compound  system  functional  remark  result
a 6-atom Mg cluster on monolayer 1T-HfS2  lowest heaped or upright form  r²SCAN+rVV10  -  d_min(Mg-Mg) in the cluster 2.85 angstrom; shortest distance to a surface S atom 2.52 angstrom; m_s of the cluster (Hirshfeld, net) 0.0 μ_B; metal–support adhesion energy of the whole cluster, with the free cluster held in its adsorbed shape (positive if bound) 6.92 eV
4-atom Mg cluster on TiN(111) terminated by a complete NH layer at the positions of the next N layer  lowest-energy flat-lying configuration  r²SCAN+rVV10  an idealized termination  d_min(Mg-Mg) in the cluster 2.97 angstrom; shortest distance to a surface N atom 2.08 angstrom; m_s of the cluster (Hirshfeld, net) 0.6 μ_B; metal–support adhesion energy of the whole cluster, with the free cluster held in its adsorbed shape (positive if bound) 5.84 eV
Mg_4/RuO₂(110) (clean surface)  lowest-energy flat-lying configuration  PBEsol  the slab's magnetism may be an artefact  d_min(Mg-Mg) in the cluster 3.27 angstrom; shortest distance to a surface O atom 2.04 angstrom; m_s of the cluster (Hirshfeld, net) 0.0 μ_B; metal–support adhesion energy of the whole cluster, with the free cluster held in its adsorbed shape (positive if bound) 11.68 eV
a 4-atom Mg cluster on bare AlN(10-10)  lowest heaped or upright form  r²SCAN+rVV10  -  d_min(Mg-Mg) in the cluster 2.84 angstrom; shortest distance to a surface N atom 2.06 angstrom; m_s of the cluster (Hirshfeld, net) 0.0 μ_B; metal–support adhesion energy of the whole cluster, with the free cluster held in its adsorbed shape (positive if bound) 4.76 eV